Calculated properties

tetragonal ZrO₂, beryllium-for-zirconium substitution (BeZr), μi = μi(pure element) for every species
functional: r²SCAN with HSE06 band edges
remark: not checked against measurements
formation energy for EF in the middle of the band gap: 5.87 eV
energetically most favorable charge state, Fermi level halfway between VBM and CBM: -2 e